Formula & Case & Theory & Remark & Result \\
\hline
Co_2 on hydroxylated monoclinic HfO$_2$($\bar{1}$11) (2.3 terminal, 2.3 bridging OH per nm²) & most stable isomer lying flat on the surface & r2SCAN+rVV10 & - & minimum intra-cluster Co-Co bond length 2.24 angstrom; closest contact with a surface O atom 1.92 angstrom; total Bader charge of the cluster 0.31 e; net spin magnetisation of the cluster by Hirshfeld partitioning 4.1 Bohr magnetons; binding energy of the cluster to the surface, relative to the free cluster in the same frozen geometry (positive if bound) 3.38 eV \\
Co_5 on NH-terminated TiN(111), NH filling every site of the next N layer & most stable isomer lying flat on the surface & r2SCAN+rVV10 & an idealized termination; the flat form isn't level & minimum intra-cluster Co-Co bond length 2.45 angstrom; closest contact with a surface H atom 1.74 angstrom; total Bader charge of the cluster 2.29 e; net spin magnetisation of the cluster by Hirshfeld partitioning 0.2 Bohr magnetons; binding energy of the cluster to the surface, relative to the free cluster in the same frozen geometry (positive if bound) 7.30 eV \\